First-principles data

HfAuCuIn (space group F-43m), on the lattice of HfPdCuIn by PBEsol → λep 0.405, electronic mean free path ℓ at 300 K 7.199 nm